Simulation summary

Q: What does diffusion Monte Carlo on cohesion (with LDA's fixed nodes, against r2SCAN) give for B₂O₃-I?
A: The DMC correction to the cohesive energy is 0.02 eV atom⁻¹.

Q: What does diffusion Monte Carlo on cohesion (with LDA's fixed nodes, against r2SCAN) give for NaBe2BC2 (Pnma)?
A: The DMC correction to the cohesive energy is -0.17 eV atom⁻¹.